Calculated properties

ordered MnS0.75Te0.25 (Cm, monoclinic) / DFT-r2SCAN (remark: not the ground state) / density 3.732 g/cm³ / mean distance to the nearest neighbour 2.481 Å / lattice constant a 15.14 Å / lattice constant b 4.134 Å / lattice constant c 7.128 Å / β of the conventional cell 117.8 °
GaSb2O4Br (P4/mmm) / DFT-HSE06 / density 6.414 g/cm³ / mean distance to the nearest neighbour 2.285 Å / lattice constant a 3.627 Å / lattice constant c 8.996 Å / mean distance from the Ga site to its 8 nearest neighbours 2.194 Å
LiAu5Al (P4/mmm) / DFT-r2SCAN / density 13.96 g/cm³ / mean distance to the nearest neighbour 2.665 Å / lattice constant a 4.153 Å / lattice constant c 7.023 Å / mean distance from the Li site to its 12 nearest neighbours 2.887 Å
Ga3InN3Sb (Pm, monoclinic) / DFT-r2SCAN / density 5.793 g/cm³ / mean distance to the nearest neighbour 2.024 Å / lattice constant a 6.188 Å / lattice constant b 3.282 Å / lattice constant c 6.903 Å / β of the conventional cell 94.12 °
Pt2NiCr5N2 (I4/mmm, tetragonal) / DFT-r2SCAN / density 10.26 g/cm³ / mean distance to the nearest neighbour 2.110 Å / lattice constant a 5.537 Å / lattice constant c 7.785 Å / mean distance from Ni to its 2 nearest neighbours 1.928 Å / mean distance from Cr to its 2 nearest neighbours 1.959 Å
Cs2Na3H5 (C2/m) / DFT-r2SCAN / density 2.740 g/cm³ / mean distance to the nearest neighbour 2.481 Å / lattice constant a 13.33 Å / lattice constant b 3.958 Å / lattice constant c 9.390 Å / β of the conventional cell 123.8 °
HfZnSc2O6 (R3, rhombohedral) / DFT-r2SCAN / density 6.124 g/cm³ / mean distance to the nearest neighbour 2.035 Å / lattice constant a 5.318 Å / lattice constant c 14.27 Å / mean distance from the Hf site to its 6 nearest neighbours 2.094 Å
WMoBaK2O8 (R3m, rhombohedral) / DFT-HSE06 / density 4.497 g/cm³ / mean distance to the nearest neighbour 1.980 Å / lattice constant a 6.108 Å / lattice constant c 21.37 Å / mean distance from Mo to its 4 nearest neighbours 1.757 Å / mean distance from W to its 4 nearest neighbours 1.772 Å
Ni4Ru (R-3m, rhombohedral) / DFT-r2SCAN / density 9.832 g/cm³ / mean distance to the nearest neighbour 2.476 Å / lattice constant a 2.538 Å / lattice constant c 30.51 Å / mean distance from the Ni site to its 12 nearest neighbours 2.514 Å
Zn2SrGeSi (I4mm, tetragonal) / DFT-r2SCAN / density 5.407 g/cm³ / mean distance to the nearest neighbour 2.658 Å / lattice constant a 4.364 Å / lattice constant c 10.29 Å / mean distance from the Zn site to its 4 nearest neighbours 2.564 Å
Ga2Ru2YC (P4/mmm, tetragonal) / DFT-r2SCAN / density 8.038 g/cm³ / mean distance to the nearest neighbour 2.282 Å / lattice constant a 4.074 Å / lattice constant c 5.508 Å / mean distance from the Ru site to its 2 nearest neighbours 2.037 Å
HfZr2Ni (P4/mmm) / DFT-r2SCAN / density 9.015 g/cm³ / mean distance to the nearest neighbour 2.868 Å / lattice constant a 3.201 Å / lattice constant c 7.543 Å / mean distance from the Ni site to its 8 nearest neighbours 2.783 Å